Crystal, Symmetry, Case, Functional, "Distance from the W atom to its nearest neighbour, Te (charge +3) [Å]", Displacement of the W atom from the lattice site (charge +3) [Å], "Distance from the W atom to its nearest neighbour, Te (charge +2) [Å]", Displacement of the W atom from the lattice site (charge +2) [Å], "Distance from the W atom to its nearest neighbour, Te (charge +1) [Å]", Displacement of the W atom from the lattice site (charge +1) [Å]
rhombohedral bismuth telluride, "R-3m, rhombohedral", tungsten on the bismuth site, r2SCAN+rVV10, 2.62, 0.05, 2.72, 0.13, 2.75, 0.19